Compound; Space group; Functional; Direct absorption edge (α = 1 μm⁻¹) [eV]; Theoretical blueshift of the absorption onset from the bandgap [eV]; Direct absorption edge (α = 10 μm⁻¹) [eV]; Direct-transition absorption coefficient α(589 nm) [per μm]; Ideal PCE at 0.5 μm absorber thickness (direct transitions only) [%]
LiAgZnF4; Imma; r2SCAN shifted to the HSE06 gap; 4.48; 0.69; 7.03; 0.00; 0.0
Ca4MnFe3O10; P2_1/c; r2SCAN+U shifted to the HSE06 gap; 3.18; 0.53; 3.99; 0.00; 3.7